Si solute at the CSL-matched Cu(111)‖Ru(0001) interface (Γ = 1/0.72 atoms/nm², 13:12 interface supercell, twisted by 16.1°, Ru lattice strained -2.7% and -2.7%) was studied in r2SCAN meta-GGA (remark: not checked against measurements; an idealized interface, with no sites tried inside the Ru), where its segregation energy at the most stable site, relative to a substitutional site in bulk Cu (negative = favorable segregation) equals -0.51 eV.
gaseous WBr4 (name: tungsten tetrabromide) was studied in binary-encounter-Bethe (BEB) theory on Hartree-Fock orbitals with an ωB97M-V threshold (remark: not checked against measurements; Hartree-Fock's electronic state may differ from DFT's), where its peak electron-impact TICS equals 19.4 Å² and its electron kinetic energy at the ionisation cross-section peak (E_peak) equals 64 eV.
Within r2SCAN meta-GGA, the As–Mg complex (AsSi–MgSi) in 4H-silicon carbide (4H polytype, charge +1, Cs symmetry, local vibrational mode: the 3rd highest of 4, mostly of atoms other than the defect's Mg, in a phonon gap) is found to have a fraction of the mode's kinetic energy on a C atom 2.10 Å from the defect's Mg atom of 0.58, a kinetic energy fraction of the mode localized on a Si atom near the defect of 0.07 and a mode kinetic energy fraction on the defect Mg of 0.04.
a free-standing (010) slab of monoclinic (P21/c) ZrO2 with 6 cation layers (each surface carrying 1 added H2O per 27 Å²) was studied in r2SCAN+rVV10 (remark: not checked against measurements), where its energy with respect to the bulk monoclinic (P21/c) phase and isolated H2O at 0 K equals 210.8 meV per cation.
the hcp Ru(0001) / I4/mmm Pt2Si(112) junction (bottom-to-top order, commensurate at 15:4 surface unit cells, ≤1.9% strain, close-packed directions aligned) was studied in PBEsol + Landauer transport (remark: the same calculation in r2SCAN missed its lab check on sharp joins of pure metals; an idealized interface), where its AR equals 1.65 fΩ m², its mean electron reflectivity seen from the lower Ru equals 77.3 %, its mean backscattering probability for electrons from the upper Pt2Si equals 49.9 % and its area-normalised Landauer conductance, G/A equals 0.3849 ×10¹⁵ S/m².
AlMe2Cl adsorbed on fluorinated rutile TiO2(110), with 5.2 terminal F and 5.2 bridging F per nm² (coverage 0.87 per nm², intact) was studied in RPBE-D3//r2SCAN+rVV10 (remark: not checked against measurements; its spin isn't that in which it was relaxed; the program warned about an electronic state; the gap nearly closes, so it's sensitive to the cell and method; depends on the slab's thickness; counts from the monomer, though the vapour can be largely dimers; the surface is metastable, as it has a lower form; at best metastable, as a reacted form is lower in r2SCAN+rVV10), where its adsorbate binding energy E_b (more negative = stronger binding) equals -1.05 eV.
Within B2GP-PLYP-D3(BJ)//ωB97X-D3(BJ), gaseous GaMe2(iPr) (name: isopropyldimethylgallium) (remark: not checked against measurements; the ion is at best metastable) is found to have an adiabatic EA of -0.06 eV and an E(neutral) − E(anion) at the anion's equilibrium geometry of 0.68 eV.
The reaction [C2H3O2]* + MoO2Cl2 → Cl* + [C2H3O2]MoO2Cl* at a full inhibitor layer of acetic acid (bound by AcOH → C2H3O2* + ½ H2; 7.4 per nm²) on bare W(110) (1.48 nm² cell) was studied in r2SCAN+rVV10 (remark: an unconfirmed saddle), where its transition-state Mo–O distance (reacting atoms) equals 1.98 angstrom, its transition-state Mo–Cl distance (reacting atoms) equals 2.93 angstrom and its transition-state Cl–W distance (reacting atoms) equals 3.95 angstrom.
the gas-phase dissociative ionization e⁻ + pyrrolidine → NC4H8⁺ (rearranged) + H + 2 e⁻ was studied in CCSD(T)//ωB97X-D3(BJ), where its thermochemical threshold at 0 K equals 9.09 eV.
Within r2SCAN+rVV10, indium- and yttrium-codoped wurtzite AlN, with 8.33% and 8.33% of cation sites occupied, respectively (stress-free, Al40In4Y4N48 SQS supercell, one configuration) is found to have a mass density ρ of 3.940 g/cm^3, an ω_eff,⊥ of the polar phonons (⊥ c) of 615 cm⁻¹ and an effective polar phonon frequency for E ∥ c of 554 cm⁻¹.
a two-atom system of uncharged Cd and Cs in free space (lowest state found, positive when the dipole vector (− to +) points toward Cs) was studied in scalar-relativistic r2SCAN, where its μ(R = 2.4 Å) equals 7.64 D, its μ(R = 2.6 Å) equals 7.86 D, its μ(R = 2.8 Å) equals 8.15 D, its μ(R = 3 Å) equals -0.38 D, its μ(R = 3.25 Å) equals 0.36 D and its μ(R = 3.5 Å) equals 0.97 D.
the gas-phase reaction Al(CH2CHCH2)(N(CH3)2)2 → Al(CH2CHCH)(N(CH3)2) + HN(CH3)2 was studied in transition-state theory on PBE0-D3(BJ) with Lindemann falloff (remark: the same calculation in ωB97M-V missed its lab check on main-group rates; the saddle lies below the separated products), where its log10(k/s⁻¹) at 300 °C and 100 Pa N2 equals -0.5.
Within HSE06+rVV10 on r2SCAN+rVV10 geometries, Mn single atom on free-standing 1L h-BN with a four-atom vacancy cluster (one N plus three neighbours) terminated by 6 H, one per rim atom (remark: not checked against measurements) is found to have an energy barrier for passing through the monolayer from the landing site of 1.56 eV.
Within ωB97X-D3(BJ), gaseous W(NH2)⁺ (quintet, cation of: amidotungsten) is found to have a W partial atomic charge (Hirshfeld) of 0.85 e, a Hirshfeld partial charge on the amido ligand of 0.15 e, a Hirshfeld ρ_s(W) of 3.99 and an amido ligand spin population (Hirshfeld) of 0.01.
Ru at an interstitial site (Ru_i) in zinc-blende boron nitride (μ_i = μ_i(pure element) for every species) was studied in HSE06 hybrid DFT (remark: a lower state may be missing; not converged with the cell's size; a hybrid suits this metal reservoir poorly; not checked against measurements), where its formation energy at the VBM for charge state 0 equals 18.51 eV, its formation energy at the VBM for charge state -1 equals 23.14 eV and its formation energy at the VBM for charge state -2 equals 28.44 eV.
Within rev-vdW-DF2, trigonal Ti3O [P-31c] is found to have a relative energy of a competing P312 phase (this structure = 0) of 0.006 eV atom⁻¹.
Within r2SCAN ΔSCF, the metal atom (of those within 4 Å) whose 1s level changes most at interstitial H (charge +1) in amorphous InGaZnO_x (In/Ga/Zn molar ratio 1/4/1) (remark: not checked against measurements; a learned potential made the glass; some sites include a lasting rearrangement of the glass) is found to have a 1σ of the Ga 2p CLS (N = 7 sites with Ga as that atom) of 0.19 eV.
ZnO:Sb (P6₃mc) with [Sb] = 5.9×10²⁰ cm⁻³ (1.39% of Zn sites) (periodic doping, neutral charge state, lattice vectors held at pristine r2SCAN values, 3m symmetry at the dopant, SOC off) was studied in LAK on r2SCAN geometries (remark: not checked against measurements; another form is close in energy, and other methods may prefer it), where its theoretical average in-gap impurity band energy relative to the VBM equals 0.63 eV, its theoretical energy of the in-gap impurity band bottom with respect to the valence band edge equals 0.47 eV, its theoretical high-energy edge of the impurity band in the forbidden gap, measured from the top of the valence band equals 0.66 eV, its degree of filling of the impurity band in the forbidden gap equals 100 %, its percentage antimony character of the dopant-induced band in the gap equals 25 % and its weight on the first coordination shell of Sb of the impurity band (IB) within the bandgap equals 51 %.
Within CCSD(T)//ωB97X-D3(BJ), the gas-phase protolysis ScBr3 + HCOOH → Sc(HCOO)Br2 + HBr (remark: the same calculation in ωB97M-V missed its lab check on activation energies; the saddle lies below the separated products; its basis overbinds saddles with such heavy atoms, so the barrier is probably too low) is found to have a singlet TS enthalpy relative to isolated reactants (T = 298 K) of -70.5 kJ mol⁻¹.
V_O near the interface of orthorhombic Hf0.5Zr0.5O2 with its (100) face on amorphous SiO2 (layer: amorphous SiO2, distance from interface 2: 4.6 Å, bonded atoms: 2 Si) was studied in TASK (remark: one site in one model; a metastable level in HSE06; not converged with the cell's size; the same calculation in HSE06 missed its lab check), where its CTL (+2/+1) relative to the o-Hf0.5Zr0.5O2 VBM equals 3.34 eV.
Within PBE0-D3(BJ), gaseous In(OH)3 is found to have a R(In-O), central atom-ligand of 1.974 angstrom, a partial charge on the central In from IAO population analysis of 1.42 e and an atoms-in-molecules (AIM) charge of the central In atom of 1.84 e.
V_O in an W(110)/a-SiO2/W(110) stack with 1.8 extra O atoms per nm² (in amorphous SiO2, 8.0 Å from the outermost electrode layer at interface 2, site with 2 Si nearest neighbours, areal density 8.8×10¹³ cm⁻²) was studied in LAK (remark: one site in one model; includes a wider rearrangement of the stack; not checked against measurements), where its defect formation energy at the electrode Fermi level, referenced to O2 molecules equals 5.80 eV, its O scavenging energy, site to electrode interstitial (negative if favorable) equals 6.51 eV and its energy to move O from this site to the nearer interface (negative if favorable) equals 1.75 eV.
The etch step H2O2(g) → H2O (near the surface, with no covalent bond to it) + O (on a further Si and a further Si), with the surface's Si-Si parted (the first reaction of H2O2 near the Si-Ge back bond of (*Ge)2(*SiH)SiH; Ge in place of two of the site's Si neighbours) on Si(100)-(2×1) slab fully H-capped at the dimers, one H per dimer atom (surface area of 1.18 nm² per cell) was studied in transition-state theory on r2SCAN+rVV10 (remark: this method missed its lab check on barriers; another bond may react more easily), where its log10 r (r in s⁻¹ per free site) from the gas phase at 1 Torr, 25 °C equals -5.7, its log10 r (r in s⁻¹ per free site) from the gas phase at 1 Torr, 250 °C equals -2.4, its log10 r (r in s⁻¹ per free site) from the gas phase at 1 Torr, 600 °C equals -0.4, its log10 of the unimolecular rate constant in s⁻¹ at 25 °C, adsorbed state to transition state equals 0.1, its log10 of the unimolecular rate constant in s⁻¹ at 250 °C, adsorbed state to transition state equals 5.0 and its log10 of the unimolecular rate constant in s⁻¹ at 600 °C, adsorbed state to transition state equals 7.7.
Within rev-vdW-DF2, the reaction BBr3* → BBr2* + Br* on Mo(110) (remark: this method missed its lab check; the saddle is mainly another motion than the bond's breaking; a reactant or product has no intact minimum) is found to have an intrinsic activation energy of the surface step, from the adsorbed reactant of 0.06 eV and an apparent activation barrier, referenced to the gas-phase reactant of -0.79 eV.
CO on Co/Si-terminated CoSi(100) with 8.5 preadsorbed SiCl per nm² (in-plane cell area 1.17 nm²) was studied in RPBE//rev-vdW-DF2 (remark: the same calculation in rev-vdW-DF2 missed its lab check on clean surfaces; the layer rearranges into a higher form than its reference, and a lower one may exist; the search may have missed a lower arrangement of the layer), where its adsorption energy ΔE_ads (exothermic negative) equals -0.56 eV and its weakening of adsorption relative to the clean surface (positive if weaker) equals 1.16 eV.
Within ωB97X-D3(BJ), gaseous ScH2⁺ (singlet, cation of: scandium dihydride) (remark: a ground state's spin is unsure) is found to have an E_ZPE of 0.255 eV.
Within r2SCAN+rVV10, the reaction HfCl4 → HfCl3* + Cl* at a full inhibitor layer of benzaldehyde (bound by benzaldehyde → C7H5O* + ½ H2; 2.5 per nm²), less one molecule per cell, on clean Ru(0001) (A = 1.57 nm² per cell) (remark: not checked against measurements; other bonds change too; the inhibitors move aside, over an unknown barrier) is found to have a ΔE_rxn (separated reactants → adsorbed products) of -1.81 eV.
Within transition-state theory on r2SCAN+rVV10, the reaction InCp → In* + C5H5* (InCp = (cyclopentadienyl)indium) on pristine (100) surface of TiN (A = 1.16 nm², P = 10 Pa) (remark: this method missed its lab check on sticking probabilities; a lower path may exist; its electronic state is in doubt) is found to have an activation energy of the reaction from the adsorbed state, from the local Arrhenius slope at 250 °C of 0.36 eV, a log10 of the frequency factor for reaction of the adsorbed molecule in s⁻¹ at 250 °C of 12.4, a common logarithm of the forward reaction rate coefficient (per second, from the adsorbed state) at 250 °C of 8.9 and a log10 of the forward rate per site in s⁻¹ at 250 °C, ignoring the reverse reaction of 3.5.
Within r2SCAN meta-GGA, an O atom (bonded to 1 Ga and 3 Zn; to 1 Ga and 2 Zn without the defect; 2.78 Å from the defect) at an O vacancy holding two H (charge 0; as two H on metals; the missing O was bonded to 2 Ga and 1 Zn; nearest metals Ga at 1.8 Å, Zn at 2.0 Å, Zn at 2.5 Å, Zn at 2.6 Å and Zn at 3.5 Å) in amorphous Ga-Zn oxide (Ga:Zn = 1:2) (remark: not checked against measurements; a learned potential made the glass; includes a lasting rearrangement of the glass; with the core hole its sign may differ) is found to have an O 1s BE shift (initial state only) vs. mean O BE of the defect-free film of -0.27 eV and an O 1s BE shift (initial state only, same atom, defective minus pristine) of 0.23 eV.
Rh at an interstitial site (Rh_i) in beta-silicon nitride (total spin moment of 0 μB in the -1 charge state and 1 μB in the -2 charge state) was studied in DD-r2SCAN (remark: one charge is never the lowest (negative U); such values missed their lab check), where its ΔE_rel at q = -1, initial geometry q = -2 equals 1.03 eV, its S_HR in charge state -1, from the geometry of charge state -2 equals 26, its accepting-mode phonon energy ħΩ for charge state -1, along the -1/-2 configuration coordinate equals 34 meV, its ΔE_rel at q = -2, initial geometry q = -1 equals 1.05 eV, its S_HR in charge state -2, from the geometry of charge state -1 equals 25 and its accepting-mode phonon energy ħΩ for charge state -2, along the -1/-2 configuration coordinate equals 37 meV.
Within r2SCAN meta-GGA, an O atom (bonded to 1 In, 1 Ga and 2 Zn; 2.69 Å from the defect) at an O vacancy holding one H (charge -1; as H on metal; the missing O was bonded to 1 In and 3 Zn; nearest metals Zn at 1.7 Å, Zn at 1.9 Å, Zn at 2.6 Å, In at 3.1 Å and Ga at 3.3 Å) in am-InGaZnO4 (remark: not checked against measurements; a learned potential made the glass; metals trap two of the electrons, and in HSE06 such forms are almost never as stable as charge +1; without the cell's charged background, about 0.2 eV higher per unit of positive charge; with the core hole its sign may differ) is found to have an O 1s BE shift (initial state only) vs. mean O BE of the defect-free film of 0.71 eV and an O 1s BE shift (initial state only, same atom, defective minus pristine) of 0.21 eV.
Co on Ag's site at the coherent twin boundary on (111) in cubic silver [Fm-3m] was studied in r2SCAN meta-GGA (remark: this method missed its lab check; an electronic state is unsure), where its Δγ per 1% of sites (dilute random solution estimate) equals 1.9 mJ/m².